Simulation summary

ordered PbHf₀.₅Ti₀.₅O₃ [P4mm], +0.5% uniaxial strain along [001]; PBEsol; ΔE vs. the undeformed cell 0.058 meV atom⁻¹; tension-positive uniaxial stress 0.492 GPa
VW₂NbS₈ [Pmm2], +1.5% biaxial strain in the (010) plane; PBE+D3(BJ); ΔE vs. the undeformed cell 6.013 meV atom⁻¹; average in-plane stress (tensile positive) 3.656 GPa
Nb₂O₅ (niobium(V) oxide) [Cmmm], +2.4% uniaxial strain along [100], other dimensions held; SevenNet-l3i5 (machine-learned potential); ΔE vs. the undeformed cell 7.630 meV atom⁻¹; tension-positive uniaxial stress 6.936 GPa
Si5GeN8 [Cc], -0.8% uniaxial strain along [100]; PET-MAD-S 1.6 (machine-learned potential); ΔE vs. the undeformed cell 0.701 meV atom⁻¹; tension-positive uniaxial stress -2.588 GPa
eta2-AlCu [C2/m], +2.4% biaxial strain in the (100) plane; EAM (force field); ΔE vs. the undeformed cell 9.870 meV atom⁻¹; average in-plane stress (tensile positive) 4.488 GPa
ordered In₀.₇₅Al₀.₂₅N [Pc], +1% biaxial strain in the (001) plane; GFN1-xTB (tight binding); ΔE vs. the undeformed cell 1.402 meV atom⁻¹; average in-plane stress (tensile positive) 1.377 GPa
LiGaAsCl [I2₁2₁2₁], +1% biaxial strain in the (010) plane; RPBE; ΔE vs. the undeformed cell 0.504 meV atom⁻¹; average in-plane stress (tensile positive) 0.312 GPa
AgLiS [Cmcm], +2% biaxial strain in the (010) plane; LDA; ΔE vs. the undeformed cell 1.652 meV atom⁻¹; average in-plane stress (tensile positive) 0.846 GPa
α-gallium(III) oxide [R3̄c], -0.5% biaxial strain in the (0001) plane; PET-OMAD-S (machine-learned potential); ΔE vs. the undeformed cell 0.679 meV atom⁻¹; average in-plane stress (tensile positive) -2.235 GPa
SnSSe [P3m1], +2.4% biaxial strain in the (0001) plane; CHGNet 0.3.0+D3(BJ) (machine-learned potential); ΔE vs. the undeformed cell 4.420 meV atom⁻¹; average in-plane stress (tensile positive) 1.203 GPa
Ca4PSbO [I4mm], -0.8% biaxial strain in the (001) plane; SevenNet-l3i5 (machine-learned potential); ΔE vs. the undeformed cell 1.253 meV atom⁻¹; average in-plane stress (tensile positive) -1.051 GPa
ordered Ge₁.₅Si₁.₅N₄ [Cc], +3% biaxial strain in the (001) plane, other dimensions held; PBEsol; ΔE vs. the undeformed cell 29.03 meV atom⁻¹; average in-plane stress (tensile positive) 13.06 GPa
ScBa₂NbO₆ [P4/mmm], +1.5% biaxial strain in the (001) plane; PET-MAD-S 1.6 (machine-learned potential); ΔE vs. the undeformed cell 6.145 meV atom⁻¹; average in-plane stress (tensile positive) 4.551 GPa
Sn6PbSi3 [Cm], -4.5% uniaxial strain along [100], other dimensions held; SevenNet-l3i5 (machine-learned potential); ΔE vs. the undeformed cell 14.08 meV atom⁻¹; tension-positive uniaxial stress -3.232 GPa
BaPbTi2O6 [Amm2], +1.5% biaxial strain in the (001) plane; SCAN; ΔE vs. the undeformed cell 5.889 meV atom⁻¹; average in-plane stress (tensile positive) 4.931 GPa
ScGeSbTe₄ [I4̄m2], +1.5% biaxial strain in the (001) plane, other dimensions held; PBE (remark: doubtful); ΔE vs. the undeformed cell 5.375 meV atom⁻¹